Task: estimate the r2SCAN meta-GGA result for RuCuGa2 (P4/mmm).
Answer: electrons per atom (filled shells, Ru 4d) 7.5, band centre from the Fermi level (filled shells, Ru 4d) -2.51 eV, electrons per atom (filled shells, Cu 3d) 9.7, band centre from the Fermi level (filled shells, Cu 3d) -3.64 eV, electrons per atom (filled shells, Ga 4s) 1.0 and band centre from the Fermi level (filled shells, Ga 4s) -7.56 eV

Q: What does r2SCAN meta-GGA give for monoclinic Ga2NiZr2 (C2/m)?
A: The mean Bader basin volume (Zr) is 15.6 Å³, the mean Bader basin volume (Ni) is 16.4 Å³ and the mean Bader basin volume (Ga) is 19.2 Å³.

Task: estimate the r2SCAN meta-GGA result for triclinic Ca2Li2O13Si5 (P-1).
Answer: elastic constant (C44) 36.8 GPa, elastic constant (C55) 41.6 GPa, elastic constant (C66) 42.9 GPa, elastic constant (C14) 9.9 GPa, elastic constant (C15) 4.0 GPa and elastic constant (C16) -5.8 GPa

Q: What does r2SCAN meta-GGA give for tetragonal Ga2LaPt2 (P4/nmm)?
A: The formation energy is -1.07 eV/atom.

Q: What does r2SCAN meta-GGA give for tetragonal BaIn8 (I4/mmm)?
A: The mean Bader basin volume (Ba) is 28.2 Å³ and the mean Bader basin volume (In) is 28.7 Å³.

Q: What does r2SCAN meta-GGA give for monoclinic GePd5 (C2/m)?
A: The nearest neighbours (Pd–Ge) is 2.45 Å.

Q: What does r2SCAN meta-GGA give for Cu13Fe2Ge2S16 (P-43m)?
A: The magnetisation is 0.10 T and the spin polarisation at Fermi level is 59 %.

Q: What does r²SCAN+U give for triclinic Ni4O9P2 (P-1)?
A: The net magnetic moment is 0.00 μB/atom.

Q: What does r2SCAN meta-GGA give for VPtSi (Pnma)?
A: The bulk modulus is 183 GPa.

Task: estimate the r2SCAN meta-GGA result for EuSi6ON8 (Imm2).
Answer: magnetisation 0.43 T

Task: estimate the r²SCAN+rVV10 result for monoclinic AuPd2Te4 (C2/m).
Answer: plasma frequency 4.41 eV, rms Fermi velocity 5.87 ×10⁵ m/s, resistivity times mean free path 16.0 ×10⁻¹⁶ Ω m², lowest plasma frequency 4.00 eV, highest plasma frequency 5.02 eV and resistivity times mean free path along best axis 13.0 ×10⁻¹⁶ Ω m²

Q: What does r2SCAN meta-GGA give for orthorhombic AlCHf3 (Cmcm)?
A: The theoretical band gap is 0.00 eV.

Q: What does r2SCAN meta-GGA give for orthorhombic MgNi2Sc6 (Immm)?
A: The colour CIELAB (L*) is 77, the colour CIELAB (a*) is 1, the colour CIELAB (b*) is 1 and the colour CIELAB (C*) is 2.

Task: estimate the r2SCAN meta-GGA result for tetragonal AgMg7 (I4/mmm).
Answer: states at the Fermi level per eV per atom of its element (Ag 4d) 0.037

Q: What does r2SCAN meta-GGA give for tetragonal MoPt3 (I4/mmm)?
A: The states at the Fermi level per eV per atom of its element (Mo 4d) is 1.34 and the states at the Fermi level per eV per atom of its element (Pt 5d) is 0.37.

Q: What does r2SCAN meta-GGA give for rhombohedral Au9LaSn2 (R-3m)?
A: The states at the Fermi level per eV per atom of its element (La 5d) is 0.98, the states at the Fermi level per eV per atom of its element (La 4f) is 0.11, the states at the Fermi level per eV per atom of its element (Au 5d) is 0.11, the states at the Fermi level per eV per atom of its element (Sn 5s) is 0.095 and the states at the Fermi level per eV per atom of its element (Sn 5p) is 0.60.

Q: What does r2SCAN meta-GGA give for tetragonal Al2Cu2Ni2TiZr (P-4m2)?
A: The permittivity at 633 nm (ε1) is 5.7 and the permittivity at 633 nm (ε2) is 13.

Q: What does r²SCAN+rVV10 give for orthorhombic C8H9IO2 (Cmc2_1)?
A: The elastic constant (C44) is 9.0 GPa, the elastic constant (C55) is 5.7 GPa and the elastic constant (C66) is 2.0 GPa.

Task: estimate the r²SCAN+rVV10 result for orthorhombic BiEuNa3Sb2Sr2 (Amm2).
Answer: site moments (Eu) 6.96 μB

Q: What does r2SCAN meta-GGA give for orthorhombic Ag5F2O4V (Amm2) (remark: elastically unstable)?
A: The density is 6.69 g/cm³.

Task: estimate the r2SCAN meta-GGA result for orthorhombic AsLiSr (Pnma).
Answer: electron density of states mass 0.66 m_e, effective density of conduction states at 300 K 1.3e+19 per cm³, distance to the next conduction band 0.39 eV, hole mass 0.51 m_e, hole density of states mass 0.58 m_e and effective density of valence states at 300 K 1.1e+19 per cm³

Q: What does r2SCAN meta-GGA give for trigonal As2C2Nb3V (P3m1)?
A: The elastic constant (C11) is 347 GPa, the elastic constant (C12) is 119 GPa, the elastic constant (C13) is 159 GPa, the elastic constant (C33) is 365 GPa, the elastic constant (C44) is 172 GPa and the elastic constant (C14) is 6.3 GPa.

Q: What does r²SCAN+rVV10 give for tetragonal BaSb2Zn (I4/mmm)?
A: The reflectance (450 nm) is 44 %, the reflectance (550 nm) is 31 %, the reflectance (633 nm) is 27 % and the reflectance (650 nm) is 27 %.

Q: What does r2SCAN meta-GGA give for hexagonal PdSb3Zr5 (P6_3/mcm)?
A: The nearest neighbours (Zr–Pd) is 2.77 Å, the nearest neighbours (Zr–Zr) is 2.91 Å and the nearest neighbours (Zr–Sb) is 2.97 Å.